First-principles data

We ran BEEF-vdW on rescaled rev-vdW-DF2 geometries on one sulfur atom incorporated on the tungsten sublattice of tetragonal WSi$_{2}$ at 3.1 Å below the silicon-terminated (112) face (optimized geometry has S off its nominal site) (remark: the same calculation in rev-vdW-DF2 missed its lab check on pure metals) and found that its substitution energy (S taken from gaseous H2S minus H2, W returned to solid W) is 3.62 eV and its segregation energy (from the like site 5.1 Å deep, negative if this site is favored) is -0.82 eV. When F on O's site next to interstitial H in HfSiO4 in I41/amd (in its lowest form at each charge) is calculated with HSE06 (remark: the pair may not be bound; not checked against measurements), the transition level above the valence band top at a hydrostatic volume change of -1.5% (+2/0) is 3.934 eV, the transition level above the valence band top at a hydrostatic volume change of +1.5% (+2/0) is 3.961 eV, the transition level above the valence band top at -2% biaxial strain in the (001) plane (+2/0) is 3.894 eV, the transition level above the valence band top at +2% biaxial strain in the (001) plane (+2/0) is 3.988 eV, the transition level above the valence band top at -1% strain under uniaxial stress along [100] in the most favourable orientation (+2/0) is 3.935 eV and the transition level above the valence band top at +1% strain under uniaxial stress along [100] in the most favourable orientation (+2/0) is 3.958 eV. When fluorine interstitial defect in amorphous In-Ga-Zn oxide of metal composition In:Ga:Zn = 2:1:2 (fluoride when the charge is -1, F bridging Zn, In and In at 2.07, 2.12 and 2.48 Å respectively, Fermi level at the CB minimum, chemical potential set by ½F$_{2}$) is calculated with HSE06 (remark: a learned potential made the glass; not checked against measurements; one site in one model), the formation energy (charge -1) is -2.97 eV. When WAl12 in Im-3 (r2SCAN structure) is calculated with LAK, the ballistic conductance per area (across the (001) plane) is 0.318 ×10¹⁵ S/m², the ballistic conductance per area (across the (110) plane) is 0.332 ×10¹⁵ S/m² and the ballistic conductance per area (across the (111) plane) is 0.326 ×10¹⁵ S/m². We ran rev-vdW-DF2//r²SCAN+rVV10 on RuO4 adsorbed on Si(100)-(2×1), with one H on each dimer atom (1.18 nm² cell) (remark: not checked against measurements; a lower, reacted state exists; an electron probably moves on adsorption) and found that its molecular adsorption energy (negative if bound) is -0.33 eV. When polar orthorhombic (Pca21) Hf$_{0.5}$Zr$_{0.5}$O$_{2}$ with La on 6.25% of the cation sites and compensating vacancies on 1.56% of the O sites ((111) film, ε$_{xx}$ = ε$_{yy}$ = -2%, single SQS cell (Hf$_{15}$Zr$_{15}$La$_{2}$O$_{63}$)) is calculated with LDA (remark: not checked against measurements), the theoretical band gap (counting any defect levels) is 3.5 eV. We ran r²SCAN+rVV10 on Ti(OiPr)4 adsorbed on bare InP(110) (coverage 0.51 per nm², intact) and found that its deformation energy of the surface is 0.22 eV, its deformation energy of the adsorbate is 0.62 eV, its interaction energy of the deformed adsorbate and surface is -2.80 eV and its nonlocal dispersion term of the adsorption energy is -0.81 eV. We ran r²SCAN+rVV10 on acetylacetone (enol) adsorbed on 4H-SiC(0001), with one OH on each top Si atom (coverage 1.02 per nm², intact) (remark: an idealized termination) and found that its shortest hydrogen bond (O-H···O, from the surface's H to the acceptor) is 2.02 Å. When aqueous [Cu(C5HF6O2)(H2O)2] (distorted tetrahedral, singlet, ligand bound by 2 carbonyl O; ligand, in any protonation state: hexafluoroacetylacetonate) is calculated with ωB97M-V/SMD//B3LYP-D4 with no outer waters, the lowest Wiberg bond order from Cu to the ligand's carbonyl O is 0.12, the highest Wiberg bond order from Cu to the ligand's carbonyl O is 0.13, the lowest Wiberg bond order from Cu to water is 0.09 and the highest Wiberg bond order from Cu to water is 0.12. When one Nb atom on free-standing monolayer 1H-TaS2 with O in place of one S of the upper face (where it lands from above, in a periodic sheet of 48 atoms) is calculated with rev-vdW-DF2, the work function (on the atom's side) is 5.36 eV. We ran transition-state theory on optB88-vdW//r²SCAN+rVV10 on bis(cyclopentadienyl)cobalt adsorbed on a full inhibitor layer of acetic acid (bound by AcOH + OH* → C2H3O2* + H2O; 3.4 per nm²) on amorphous SiO2 with 4.1 OH per nm² (1.45 nm² cell, gas at 10 Pa) (remark: not checked against measurements; one patch of a glass that a learned potential made; the slab has a lower form; with estimated vibrations) and found that its log10 of the equilibrium fractional coverage by the intact molecule, ignoring reactions (250 °C) is -5.3. We ran r²SCAN on r²SCAN+rVV10 geometries on a surface Al atom (bonded to 3 N, and to C of the adsorbate; 0.1 Å below the adsorbate-free surface's top heavy atom) beside intact adsorbed MgCp2 on bare AlN(10-10) (coverage 1.08 per nm²) (remark: partly dissociated, with a bond stretched by over 18%) and found that its Bader charge of Al (ground state) is 2.37 e and its Bader charge of Al (with the core hole, counting its charge) is 2.52 e. We ran r²SCAN+rVV10//rev-vdW-DF2 on NH adlayer on Al-terminated Al$_{3}$Ta(110) (1.4 nm² of surface per periodic cell) (remark: not checked against measurements; lies above a mixture of thinner and denser layers in rev-vdW-DF2) and found that its mean formation energy per adsorbate (6.5 per nm², against NH3(g) and H2(g)) is -0.70 eV. When one Ar atom in hydrogenated amorphous silicon carbonitride (a-SiCN:H, 39 at.% H, Si$_{36}$N$_{22}$C$_{28}$H$_{54}$ cell) (diffusion bottleneck in a single cell, its center 2.02 Å from the closest atom of the guest-free glass, closest contact d(Ar–H) = 2.22 Å) is calculated with r²SCAN+rVV10 (remark: the glass is a bond-switching model), the length of the hop over the barrier is 6.8 Å, the largest net move of an atom of the glass in the hop over the barrier is 0.5 Å, the barrier of that single hop from its shallower side (at coarser settings) is 0.49 eV and the barrier of that single hop from its deeper side (at coarser settings) is 0.68 eV. We ran ωB97M(2) with measured sublimation enthalpies and rev-vdW-DF2's formation energy of the solid on the reaction 1/2 [RhCl3]2(g) + 3 SiH3Cl(g) → RhSi(s) + 2 SiHCl3(g) + 7/2 H2(g) (remark: the same calculation in ωB97M-V missed its lab check) and found that its reaction enthalpy at 298 K is -6.61 eV. We ran rev-vdW-DF2 on the Sn_Co defect 0.9 Å beneath the Co/Si-terminated (100) surface of CoSi (optimized geometry has Sn off its nominal site) (remark: this method missed its lab check on pure metals; the clean slab may be magnetic) and found that its substitution energy (Sn taken from solid α-Sn, Co returned to ferromagnetic solid Co) is 0.40 eV.